{"formula": "tellurium (Te)", "sg": "P6/mmm, No. 191", "xc": "DFT-PBE", "enthalpy of formation [eV per atom]": 0.2, "observed": "Te (amorphous): formation enthalpy 2.7 kcal/mol, or 0.117 eV/atom (298 K, amorphous precipitate)"}
{"formula": "Sm2CuFeO6", "sg": "P2_1/c, No. 14", "xc": "DFT-HSE06", "enthalpy of formation [eV per atom]": -2.4}
{"formula": "sodium orthostannate (Na4SnO4)", "sg": "P-1, No. 2", "xc": "DFT-PBE", "enthalpy of formation [eV per atom]": -1.5}
{"formula": "MgPdSi", "sg": "P-62m, No. 189", "xc": "DFT-r2SCAN", "enthalpy of formation [eV per atom]": -0.5}
{"formula": "vanadium tribromide (VBr3)", "sg": "C2/m, No. 12", "xc": "r2SCAN+U", "enthalpy of formation [eV per atom]": -1.1, "observed": "VBr3 (R-3): formation enthalpy -433.5 kJ/mol (298 K)"}
{"formula": "K2(SO3F)(HSO4)·2H2O", "sg": "Pc, No. 7", "xc": "r2SCAN+rVV10", "enthalpy of formation [eV per atom]": -1.6}
{"formula": "CsLiCaTe2", "sg": "I-4m2, No. 119", "xc": "HSEsol", "enthalpy of formation [eV per atom]": -1.4}
{"formula": "CsPd3Tl5", "sg": "P6/mmm", "xc": "DFT-r2SCAN", "enthalpy of formation [eV per atom]": -0.2}
{"formula": "Nd5GeSb3", "sg": "P63/mcm", "xc": "DFT-r2SCAN", "enthalpy of formation [eV per atom]": -1.2}
{"formula": "V4GeBC2", "sg": "P-6m2", "xc": "DFT-r2SCAN", "enthalpy of formation [eV per atom]": -0.5}
{"formula": "Rb2Y8Se9", "sg": "R-3m, No. 166", "xc": "DFT-r2SCAN", "enthalpy of formation [eV per atom]": -1.9}
{"formula": "Li4BiS2Cl3", "sg": "R-3m, No. 166", "xc": "r2SCAN+D4", "enthalpy of formation [eV per atom]": -1.6}
{"formula": "Li6Sb", "sg": "Immm, No. 71", "xc": "DFT-PBE", "enthalpy of formation [eV per atom]": -0.3}
{"formula": "InHf2NbO8", "sg": "P2, No. 3", "xc": "r2SCANh", "enthalpy of formation [eV per atom]": -3.1}
{"formula": "LiSn", "sg": "Pm-3m, No. 221", "xc": "DFT-r2SCAN", "enthalpy of formation [eV per atom]": -0.3, "observed": "LiSn (ζ): formation enthalpy -70.2 kJ/mol"}
{"formula": "Rb3Co2O5", "sg": "Cm, No. 8", "xc": "r2SCAN+U", "enthalpy of formation [eV per atom]": -1.4}